First-principles data

crystal  space group  case  functional  remark  result
bare W(110)  -  reaction [C4H9O3P]H* + HfCp2Me2 → [C4H9O3P]Hf(C5H5)2Me* + CH4 (HfCp2Me2 = bis(cyclopentadienyl)dimethylhafnium) at a full inhibitor layer of butylphosphonic acid (bound by BuPO3H2 → PC4H10O3* + ½ H2; 5.4 per nm²), less one molecule per cell,, 1.48 nm² cell, gas at 10 Pa  transition-state theory on rev-vdW-DF2//r2SCAN+rVV10  not checked against measurements; the reference layer relaxed to a lower form; with estimated vibrations  log10 of the backward rate constant (s⁻¹) at 250 °C 9.4; log10 of the fraction of impinging molecules that react at 250 °C -22.7
HfO2 (Pbcn, SG 60) with cadmium at 3.12% of cation sites, charge neutrality being kept by oxygen vacancies at 1.56% of oxygen sites  -  stress-free, Hf31CdO63 SQS supercell, one configuration  PBEsol  not checked against measurements  pseudocubic lattice parameter, shortest axis 4.914 angstrom; b_pc (a_pc ≤ b_pc ≤ c_pc) 5.209 angstrom; longest edge of the pseudocubic cell 5.709 angstrom
monoclinic HfO2  P21/c  Sn on Hf's site next to interstitial O, charge +2, C1 symmetry, local vibrational mode: the only one  r2SCAN  its lab check passed, but had no case like this; may lie within the host's longitudinal optical band  mode frequency (harmonic) 836 cm-1
F/Si(100)-(2×1) with F-Si-Si-F dimers  -  etch step F2(g) → F (on a further Si) + F (on the site's neighbour Si and the site's own Sn), with the surface's Si-Sn (the named bond) parted (the first reaction of F2 near the Sn-Si back bond of (*Si)2SnF2; once the site has reacted with 1 F2; Sn in place of the reacting Si atom), computational cell spanning 1.18 nm² in the surface plane  HSE06-D3(BJ)//r2SCAN+rVV10  r2SCAN+rVV10 missed its lab check on barriers; another bond may react more easily; the saddle may be that of another motion  activation energy from the adsorbed state 0.04 eV; transition-state energy relative to the separated reactants 0.01 eV; back-reaction barrier 5.51 eV; effective activation energy E_a,eff (greatest rise from any state to any later state) 0.04 eV
TiN(100) (clean surface)  -  reaction WCl5 → WCl4* + Cl*, cell footprint 1.16 nm²  RPBE//r2SCAN+rVV10  not checked against measurements  reaction energy from the separated reactants to the adsorbed products -3.17 eV
hexagonal La2O3  P-3m1  Mo on La's site, with the pure elements as reservoirs  r2SCAN with HSE06 band edges  not checked against measurements  formation energy for E_F in the middle of the band gap 4.84 eV; most stable charge state with the Fermi level at midgap 2 e
free-standing GeO2(100) thin film (rutile, P42/mnm, 8 cation layers)  -  nothing adsorbed on either face  r2SCAN+rVV10  the same calculation in HSE06 missed its lab check; the k-mesh can miss a band edge  ionisation energy from the bulk band edge (mean of both faces) 8.64 eV
nonpolar orthorhombic Pbcn polymorph of HfO2 at cation fractions of 12.5% Lu and 12.5% Ta  -  stress-free, Hf24Lu4Ta4O64 SQS supercell, one configuration  r2SCAN+rVV10  not checked against measurements  relative energy with respect to the ferroelectric Pca2_1 phase 47.6 meV per formula unit
the second intermediate in the aqueous cleavage of the Si-N bond of Si(OH)3-NHSiF3 (a cluster model of silicon nitride) by H3PO4  -  3 further explicit waters, etchant at 1 mol/L, associative path; at this point: adduct  B3LYP-D4/C-PCM  -  Si-N bond distance (bond to the leaving group) 1.737 angstrom
polar orthorhombic (Pca21) HfO2 with Ce on 6.25% of the cation sites  -  uniform switching with polar-spacer interchange, (001) film, ε_biax = -2%, one quasirandom Hf30Ce2O64 cell  r2SCAN+rVV10  -  transition-state cell volume normalised by the number of cation sites 32.70 Å3; theoretical bandgap (at the transition state) 2.71 eV
AlN  P63mc  ordered alloy with Sc on 1 of 6 Al sites, wurtzite structure, neutral Al5ScN6 cell of symmetry P31m, in shear on (10-10) along [-12-10], other stresses relaxed  HSE06 on r2SCAN geometries  not checked against measurements; earlier instabilities weren't tested  ideal shear strength (estimated at the r2SCAN peak strain) 14.2 GPa
a free-standing (111) film of 3 cation layers cut from cubic (fluorite, Fm-3m) CeO2  -  bare  r2SCAN+rVV10  not checked against measurements  average cation Bader charge in cation layer 1 from the surface (averaged over both surfaces) 2.37 e; average cation Bader charge in cation layer 2 from the surface (averaged over both surfaces) 2.39 e
AlH(CH3)2 adspecies on the Al termination of Al3Ti(110)  -  -  optB88-vdW//rev-vdW-DF2  the same calculation in rev-vdW-DF2 missed its lab check on binding energies; some starts fell apart, so it may be short-lived  harmonic Gibbs free energy of adsorption at 10 Pa and 200 °C -0.06 eV; harmonic Gibbs free energy of adsorption at 10 Pa and 300 °C 0.21 eV; harmonic Gibbs free energy of adsorption at 10 Pa and 400 °C 0.48 eV
an isolated pair of neutral Ni and Sn atoms  -  lowest electronic state found, spin-unrestricted  scalar-relativistic r2SCAN  -  ⟨S²⟩ at 0.3 Å 0.00; ⟨S²⟩ at 0.35 Å 2.01; ⟨S²⟩ at 0.4 Å 0.00; ⟨S²⟩ at 0.45 Å 2.01; ⟨S²⟩ at 0.5 Å 2.01; ⟨S²⟩ at 0.6 Å 2.01
(Ca, Ge) co-doped layered hexagonal GaN with 8.33% Ca and 8.33% Ge on the cation sites, layers held flat  -  stress-free, Ga40Ca4Ge4N48 SQS supercell, one configuration  r2SCAN  not checked against measurements  cell parameter a 3.372 angstrom; cell parameter c 4.651 angstrom
gas-phase dissociative ionization e⁻ + GaMe(dmae) → Ga(dmae)⁺ + CH3 + 2 e⁻  -  dmae: 2-dimethylaminoethoxo  r2SCAN-D4//ωB97X-D3(BJ)  not checked against measurements  thermodynamic threshold energy at 0 K 8.45 eV